Calculated properties

HSE06@PBE predicts that Li2CS3 in C2/m has a calculated direct band gap of 1.792 eV. LAK gives trigonal ordered Ge0.25Si0.75 in P3m1, trigonal (same cell size and shape as SnSi3) a calculated direct band gap of 1.111 eV. DFT-r2SCAN gives orthorhombic BaHfTi2O7 in Imma, orthorhombic (at 12 GPa) a calculated direct band gap of 3.110 eV. DFT-HSE06 predicts that rhombohedral ordered Cd0.5Hg0.5S0.5Se0.5 in R3m, rhombohedral has a calculated direct band gap of 0.783 eV. DFT-PBE gives orthorhombic Mg3PAs in Pmm2, orthorhombic ((010) in-plane biaxial strain of +1.5%) a calculated direct band gap of 1.236 eV. PBE+D3(BJ) predicts that trigonal ordered W0.75Mo0.25STe in P3m1, trigonal has a calculated direct band gap of 1.310 eV. GW (G0W0 from PBE) gives LaScSb2O6 in R3m a calculated direct band gap of 4.939 eV. WC gives K4PtPdC4 in P-3m1 a calculated direct band gap of 1.251 eV. DFT-PBEsol predicts that rhombohedral KSe3I in R3m, rhombohedral has a calculated direct band gap of 0.968 eV. PW91 gives monoclinic ordered Mg0.25Cd0.75S0.5Se0.5 in Cm, monoclinic ((001) in-plane biaxial strain of -2%) a calculated direct band gap of 1.043 eV. vdW-DF-cx predicts that ZnGeO2 in Cmc21 (on the lattice of SnGeO2) has a calculated direct band gap of 1.730 eV. In experiments on RbF (Fm-3m), the band gap is 10.3 eV (rock salt, mostly low-temperature values). GW (G0W0 from PBE) gives rock-salt rubidium fluoride a calculated direct band gap of 9.043 eV. As measured, RbBr (Fm-3m) has a band gap of 7.7 eV (single crystal). DFT-HSE06 predicts that rock-salt rubidium bromide in Fm-3m, cubic has a calculated direct band gap of 5.560 eV. DFT-PBEsol predicts that monoclinic ordered Hf0.25Zr0.75O2 in C2/m, monoclinic (-4.5% [010] uniaxial strain) has a calculated direct band gap of 3.471 eV. In experiments on GaN (F-43m), the band gap is 3.3 eV (cubic). GW (G0W0 from PBE) gives zinc-blende GaN in F-43m a calculated direct band gap of 2.729 eV. GW (G0W0 from PBE) gives Sb2Se2Te in R3m (+2% biaxial strain in the (0001) plane) (remark: doubtful: the step to a band edge, which was taken from another method's bands, may not hold here) a calculated direct band gap of 0.161 eV. PBE0@PBE gives Mg2ZnO3 in Immm (+3% biaxial strain in the (001) plane) a calculated direct band gap of 5.399 eV. HSE06@PBE gives tetragonal Sr2SnHfO6 in P4/mmm, tetragonal (at 8 GPa) a calculated direct band gap of 5.290 eV. HSEsol predicts that ScPO4 in I-4 (+2.4% biaxial strain in the (001) plane) has a calculated direct band gap of 6.657 eV. HSE06@PBE predicts that Cd3S2Se in Cm (-1.5% biaxial strain in the (100) plane) has a calculated direct band gap of 1.755 eV. HSE06@PBE predicts that orthorhombic ordered Hf0.75Zr0.25O2 in Pmm2, orthorhombic (under biaxial strain of +1.6% in the (100) plane, other dimensions fixed) has a calculated direct band gap of 6.424 eV. GLLB-SC predicts that tetragonal TlAlH4 in I4/mcm, tetragonal ((001) in-plane biaxial strain of +1.5%) has a calculated direct band gap of 1.385 eV. DFT (LDA) predicts that rhombohedral zinc metasilicate in R32, rhombohedral has a calculated direct band gap of 3.877 eV. revPBE gives rhombohedral Sr3MgPtO6 in R-3c, rhombohedral (-1.6% [1-100] uniaxial strain) a calculated direct band gap of 2.865 eV.